Simulation summary

## α-cristobalite SiO2(101) with 4.9 single silanols per nm², etch step (*O)2(*S)SiF + H2O(g) → (*O)(*S)SiF(OH) + *OH (H2O breaking the Si-O back bond; S in place of one of the site's O neighbours), 1.63 nm² cell
r2SCAN+rVV10 results
Si-O separation at the saddle point (bond formed in the reaction): 1.86 angstrom
O-H separation at the saddle point (bond formed in the reaction): 1.16 angstrom
interatomic O-H distance in the activated complex (bond cleaved by the reaction): 1.27 angstrom
interatomic Si-O distance in the activated complex (bond cleaved by the reaction): 1.82 angstrom
lower bound on the magnitude of the transition-state imaginary frequency: 886 1/cm

## F-terminated Si(111) (one F per surface Si atom), etch step (*Si)2SiF2 + H2O(g) → (*Si)SiF2(OH) + *SiH (H2O breaking the Si-Si back bond; once the site has reacted with 1 F2), 1.15 nm² supercell
r2SCAN+rVV10 results
remark: an adsorbed atom starts beneath the surface; the saddle covers only a later part of the step
Si-O distance at the transition state (a bond that the reaction forms): 1.78 Å
Si-H distance at the transition state (a bond that the reaction forms): 2.44 Å
oxygen–hydrogen separation in the transition state for the bond that breaks: 0.99 angstrom
TS bond distance of the Si–Si bond cleaved in the reaction: 3.80 angstrom
TS imaginary frequency (lower bound): 206 1/cm